{"formula": "a-InGaZnO4 (low density, 5.53 g/cc)", "case": "In atom (with a share of the trapped electrons; neighbours O at 2.08, 2.09 and 2.13 Å; nearest metal In at 2.81 Å; 4.34 Å from the defect) at interstitial H (charge -1; as a hydroxyl; nearest metals Zn at 2.3 Å, In at 2.5 Å, In at 2.6 Å, In at 3.0 Å and Ga at 3.5 Å)", "xc": "r²SCAN ΔSCF", "remark": "not checked against measurements; a learned potential made the glass; metals trap two of the electrons, and in HSE06 such forms are almost never as stable as charge +1; includes a lasting rearrangement of the glass; without the cell's charged background, about 0.2 eV higher per unit of positive charge", "core-level In 3d binding-energy shift (relative to its element's mean in the defect-free film) [eV]": -0.65}